At the ωB97M-V/SMD//B3LYP-D4 level, the aqueous cleavage of the Si-Ge bond of Si(GeH3)(OH)2-GeH3 (a cluster model of SiGe) by HF with HCl (3 further explicit waters, etchant at 1 mol/L, its parts already together, associative path) (remark: this method missed its lab check; ωB97M-V's barriers for Ge and SiGe are far above those from measured etch rates) shows a ΔH‡_thermal (25 °C, excl. ZPE) of -2.5 kJ mol⁻¹.